DFT results

HSE06 gives monoclinic HfTiNb4 (C2/m, #12) (2 + 2 superlattice) a calculated energy band gap of 0.00 eV.

AM05 gives BaCaAg4 (Pmmm) (1 + 1 superlattice) a calculated energy band gap of 0.00 eV.

HSE06 predicts that tetragonal TiTaBi (P4/nmm, #129) has a calculated energy band gap of 0.00 eV.

PBEsol+DMFT predicts that rhombohedral TiVN2 (R-3m, #166) (1 + 1 superlattice) has a calculated energy band gap of 0.00 eV.

mBEEF gives SrCaMgPAs (Cmc21) a calculated energy band gap of 1.72 eV.

HISS+SOC predicts that trigonal NbMo2 (P-3m1, #164) has a calculated energy band gap of 0.00 eV.

MVS gives rhombohedral SrNiCu2 (R3m, #160) a calculated energy band gap of 0.00 eV.

WC predicts that SnSiO4 (Cmmm) has a calculated energy band gap of 2.15 eV.

HSE06 predicts that PbFCl-type NdSeF has a calculated energy band gap of 1.65 eV.

SOGGA gives trigonal Ca6Sn2O (P-3m1, #164) a calculated energy band gap of 0.00 eV.

r²SCAN+D3(BJ) gives a sheet of Co2AsTe2 (two layers, turned 180°, Te over Co) a calculated energy band gap of 0.00 eV.

r²SCAN gives trigonal TaV5 (P-3m1, #164) a calculated energy band gap of 0.00 eV.